Simulation summary

Calculations on Ca on Ga's site next to P on N's site in wurtzite GaN (space group P63mc) (net spin 0 μB at charge +1 and 1 μB at charge 0, in a metastable form at charge 0) with DFT-HSE06 (remark: a lower electronic state was found; the carrier changes its orbital on the way; one vibration describes it poorly; from an extrapolated curve; such barriers missed their lab check, and real ones can be far lower) yield an electron capture barrier E_b (classical, CCD, initial charge state q = +1) of 0.04 eV.
With DD-r2SCAN, we obtain for Li on Zn's site next to Li on Zn's site in InGaZnO4 (space group P2/m) (with its cations ordered, net spin 1 μB at charge -1 and 0 μB at charge -2) (remark: the pair isn't bound at some charges; such barriers missed their lab check, and real ones can be far lower) an electron capture barrier E_b (classical, CCD, initial charge state q = -1) of 0.05 eV.
Calculations on a vacancy of Si next to interstitial O in 4H-SiC (space group P63mc) (on the hexagonal site of Si, net spin 0 μB at charge 0 and 1 μB at charge -1) with DFT-r2SCAN (remark: the same atoms are lower as another defect; the spin is unsure; may be a broken-symmetry spin state; from an extrapolated curve; such barriers missed their lab check, and real ones can be far lower) yield a height of the crossing point above the initial-state minimum in the configuration coordinate diagram, hole capture at q = -1 of 0.85 eV.
With DFT-HSE06, we obtain for Al replacing Si next to As replacing Si in alpha-quartz silicon dioxide (net magnetization 0 μB (q = 0), 1 μB (q = -1)) (remark: one charge is never the lowest (negative U); such barriers missed their lab check, and real ones can be far lower) an electron capture barrier E_b (classical, CCD, initial charge state q = 0) of 0.01 eV, a Marcus electron-capture barrier, q = 0 of 0.02 eV, a height of the crossing point above the initial-state minimum in the configuration coordinate diagram, hole capture at q = -1 of 1.54 eV and a hole capture barrier from Marcus theory (initial charge state -1) of 0.88 eV.
With HISS, we obtain for Sb on Si's site next to interstitial Si in diamond cubic Si (space group Fd-3m) (net spin 1 μB at charge 0 and 0 μB at charge -1) (remark: it has rearranged away from the named sites; such barriers missed their lab check, and real ones can be far lower) an electron capture barrier E_b (classical, CCD, initial charge state q = 0) of 1.20 eV and a Marcus electron-capture barrier, q = 0 of 0.53 eV.
Calculations on a native O interstitial in monoclinic zirconium oxide (net magnetization 0 μB (q = +2), 1 μB (q = +1)) with DFT-r2SCAN (remark: one charge is never the lowest (negative U); from an extrapolated curve; such barriers missed their lab check, and real ones can be far lower) yield an electron capture barrier E_b (classical, CCD, initial charge state q = +2) of 0.06 eV.
With DFT-r2SCAN, we obtain for a Hf monovacancy next to interstitial H in m-hafnium dioxide (net spin moment: 0 μB for charge +1, 1 μB for charge 0, metastable defect configuration for charge 0) (remark: the carrier changes its orbital on the way; one vibration describes it poorly; from an extrapolated curve; such barriers missed their lab check, and real ones can be far lower) an electron capture barrier E_b (classical, CCD, initial charge state q = +1) of 0.00 eV.
With DD-r2SCAN, we obtain for N replacing O next to an O monovacancy in beta-gallia (space group C2/m) (at O sites with 4 Ga neighbors (average 2.01 Å) and 3 Ga neighbors (average 1.87 Å), spin moment 1 μB in the +2 charge state and 0 μB in the +1 charge state, with the +1 charge state in a metastable structure) (remark: the host also self-traps holes; such barriers missed their lab check, and real ones can be far lower) a height of the crossing point above the initial-state minimum in the configuration coordinate diagram, hole capture at q = +1 of 0.92 eV and a hole capture barrier from Marcus theory (initial charge state +1) of 0.81 eV.